Calculated properties

4H-SiC [P63mc], Mg on Si's site next to Si on C's site, 4H polytype, charge +1, spin 1/2, on the hexagonal site of Si and the quasi-cubic site of C, about Cs symmetry, nucleus: C with 4 Si at 1.86 to 1.90 Å, 3.44 Å from the atom with the most spin, mean of 2 alike by HSE06 hybrid DFT (remark: this charge is never the stable one) => principal ¹³C hyperfine value (smallest in size) 4.29 MHz, principal ¹³C hyperfine value (middle in size) 4.62 MHz, principal ¹³C hyperfine value (largest in size) 11.7 MHz, core-polarization part of the isotropic ¹³C hyperfine coupling -2.17 MHz
C [Fd-3m], Ni on C's site, charge +1, spin 1/2, about C2v symmetry, nucleus: C with 3 C at 1.51 to 1.52 Å and 1 Ni at 1.78 Å, 1.78 Å from the atom with the most spin, mean of 2 alike by HSE06 hybrid DFT => principal ¹³C hyperfine value (smallest in size) -4.29 MHz, principal ¹³C hyperfine value (middle in size) -7.16 MHz, principal ¹³C hyperfine value (largest in size) -10.6 MHz, core-polarization part of the isotropic ¹³C hyperfine coupling 2.31 MHz